harmonic transition-state theory on RPBE//rev-vdW-DF2 gives the surface reaction SiI3N(CH3)2_ads → N(CH3)2_ads + SiI3_ads on Mo5Si3(110), Si termination (remark: the path may rise further; only an estimate, as no saddle converged) a log10 of the backward rate constant in s⁻¹ (300 °C, per site at unit coverages) of 5.7 and a log10 of the reaction probability per collision from the gas (300 °C) of -10.2. HSE06 gives a Ga vacancy near the interface of SiO2 on the polar faces of GaN (5.9 Å into the GaN from interface 1, the Ga face, (0001), of GaN against SiO2, at a site bonded to 4 N) (remark: one site in one model) a net spin moment (charge state 0) of 3 μB, a shortest distance across the vacancy, N-N (charge state 0) of 3.42 Å and a largest Hirshfeld spin of one atom, on N (charge state 0) of 0.71 μB. HSE06 predicts that the Cu-Ba pair (Cu_i–Ba_Hf) in monoclinic hafnium(IV) oxide (P2_1/c, monoclinic) (charge +1, spin 1, about C1 symmetry, nucleus: Cu with 4 O at 1.90 to 1.93 Å and 2 Hf at 2.55 to 2.56 Å, part of the defect and with the most spin) has a net spin on the atom (in its Voronoi cell) of 0.635 electrons, a net s spin on the atom (in its PAW sphere) of -0.001 electrons, a net p spin on the atom (in its PAW sphere) of -0.006 electrons and a net d spin on the atom (in its PAW sphere) of 0.657 electrons. DD-PBE0 on HSE06 geometries predicts that the Ti-As pair (TiSi–AsSi) in 4H-carborundum (P6_3mc, hexagonal) (4H polytype, charge 0, spin 1/2, on the hexagonal site of Si and the quasi-cubic site of Si, about Cs symmetry, nucleus: C with 3 Si at 1.89 to 1.91 Å and 1 As at 1.94 Å, 4.96 Å from the atom with the most spin) has an isotropic ¹³C hyperfine coupling a of 12.5 MHz, an axial ¹³C hyperfine coupling b (A∥ = a + 2b) of 1.91 MHz and a net spin on the atom (in its Voronoi cell) of 0.019 electrons.